Mg$_{5}$PbTeSSe$_{4}$ (Cm); DFT-r2SCAN (remark: doubtful: the cell and its end members may not have kept one structure); ΔH$_{mix}$ relative to PbMg$_{5}$S$_{2}$Se$_{4}$ (Cm) and PbMg$_{5}$Te$_{2}$Se$_{4}$ (Cm): 19.79 meV atom⁻¹